Calculated properties

| Compound | Space group | Functional | EFG tensor eigenvalue Vzz for K [×10²¹ V/m²] | K quadrupolar asymmetry parameter ηQ | Magnitude of e²qQ/h at the K site [MHz] | Highest K NQR frequency [MHz] | EFG tensor eigenvalue Vzz for Cr [×10²¹ V/m²] | Cr quadrupolar asymmetry parameter ηQ |
|---|---|---|---|---|---|---|---|---|
| K2Cr2NpS6 | C2/m, monoclinic | DFT (r2SCAN) | -2.78 | 0.13 | 4.05 | 2.03 | -0.60 | 0.05 |